Simulation summary

An O atom (bonded to 1 In, 1 Ga and 1 Zn; 3.26 Å from the defect) at an O vacancy (charge +2; the missing O was bonded to 2 In and 2 Zn; nearest metals Zn at 2.0 Å, In at 2.2 Å, In at 2.5 Å, Zn at 2.6 Å and Ga at 3.1 Å) in amorphous InGaZnO4 was studied in HSE06 on r2SCAN geometries (remark: such values missed their lab check; a learned potential made the glass; includes a lasting rearrangement of the glass), where its ¹⁷O QCC (C_Q) equals 6.02 MHz.